Computed values

Crystal	Space group	Case	Method	Remark	Result
AlSrNaH₆	F-43m	+4.5% shear deformation between [001] and [110]	r²SCAN+D4	without LO-TO splitting	highest optical phonon frequency at Γ 1591 1/cm
ZnSr₂O₃	Immm	-	MACE-MPA-0 (machine-learned potential)	-	V/N 15.0 Å^3/atom
Pt3SSe5	P3m1	-	rVV10	-	lowest optical phonon frequency at Γ (imaginary shown as negative) 28.65 1/cm
Al₃In₃P₂Sb₄	P3m1	-	DFT-HSE06	-	lowest optical phonon frequency at Γ (imaginary shown as negative) 29.45 1/cm
Al₂InN₃	Imm2	+3.6% isotropic strain within the (001) plane	DFT-HSE06	-	theoretical minimum vertical band gap 2.955 eV
Ca₂SrO₃	P-3m1	pressurized to 2 GPa	DFT-r2SCAN	-	change in cell volume -1.766 %
ZnGa2SeSTe2	P1	-	DFT-PBEsol	doubtful	average electronic part of the relative permittivity 9.190; n_avg (long-wavelength limit, mean over directions) 3.031
ordered In₀.₅Al₀.₅P	I-42d	-	DFT-HSE06	-	V/N 22.9 Å^3/atom
SrSnS2	R-3m	on the lattice of SrPbS2	DFT-r2SCAN	-	mean NN distance 3.004 Å; avg. NN distance at the Sn site (6 neighbors) 2.998 Å
Ti₂ZrScP₂	I4mm	-	DFT-HSE06	doubtful: it includes the strain energy of another functional's geometry	formation energy from the elements -1.28 eV per atom
Tl₂MgSr	Fm-3m	-	mBEEF	-	theoretical E_gap 0.00 eV
cubic double perovskite TaAlSr₂O₆	-	+3% isotropic strain within the (110) plane	DFT-PBEsol	-	E_strain 23.12 meV/atom; ⟨σ∥⟩ (tension positive) 10.01 GPa
GaZnY	P6₃mc	pressurized to 8 GPa	HSE12	-	density of states within about 0.2 eV of the Fermi energy 0.090 states/eV per atom
Sn₂Mo	I4/mcm	-	DFT-r2SCAN	-	formation energy from the elements 0.07 eV per atom
Se2PtS6	C2/m	-	PET-OMat-S+D3(BJ) (machine-learned potential)	-	highest Γ-point phonon frequency of the simulation cell 334.2 1/cm
CdRb₂Br₄	I4/mmm	-	MACE-MPA-0 (machine-learned potential)	without LO-TO splitting	highest optical phonon frequency at Γ 139 1/cm
Li₂KSbS₄	I-42m	-	DFT-r2SCAN	-	formation energy from the elements -1.05 eV per atom
WSi	P4/nmm	-	DFT-r2SCAN	-	θD from the mean sound velocity 511.1 K
antiperovskite SnSr₃O	-	-1.2% isotropic strain within the (001) plane	N12	-	E_strain 2.984 meV/atom; ⟨σ∥⟩ (tension positive) -1.346 GPa
Al₇Cu	P4/mmm	-	DFT-r2SCAN	-	V/N 15.3 Å^3/atom
Al₃AgY₄	Pmmm	-	TPSS	-	V/N 23.3 Å^3/atom
CoFe₃Ca₂Si₂P₂	C2	-	DFT-r2SCAN	-	formation energy from the elements -0.58 eV per atom
RhPtW	P4/nmm	-	DFT-HSE06	without LO-TO splitting	highest optical phonon frequency at Γ 251 1/cm
In₂ScYN₄	P4mm	-	DFT-PBEsol	doubtful: two programs disagree under PBEsol	static k value 91.4
K2Au2Se3S	Amm2	-	r²SCAN+SOC	doubtful: it includes the strain energy of another functional's geometry	formation energy from the elements -0.72 eV per atom
Ba4PC	P2/m	-	MACE-MPA-0 (machine-learned potential)	-	formation energy from the elements -0.12 eV per atom
BaZnCu2P2	P-3m1	-	DFT-HSE06	-	lowest optical phonon frequency at Γ (imaginary shown as negative) 54.88 1/cm
MnScNa₂Se₄	P2/m	-	PBEsol+DMFT	-	maximum PM-phase persistent d-shell moment 4.036 μB; largest instantaneous d-shell moment m_inst 4.147 μB
MgAu2ZnIn	P3m1	-	PET-MAD-S 1.6 (machine-learned potential)	-	lowest optical phonon frequency at Γ (imaginary shown as negative) 55.01 1/cm
Hf₆N₂O	P-31m	pressurized to 2.5 GPa	r²SCAN+rVV10	-	density of states within about 0.2 eV of the Fermi energy 0.626 states/eV per atom
ZrGe	Cm	pressurized to 3 GPa	DFT-r2SCAN	-	density of states within about 0.2 eV of the Fermi energy 0.451 states/eV per atom
SiGe₄C	P3m1	+1.5% uniaxial deformation along [1-100]	DFT-PBEsol	without LO-TO splitting	highest optical phonon frequency at Γ 632 1/cm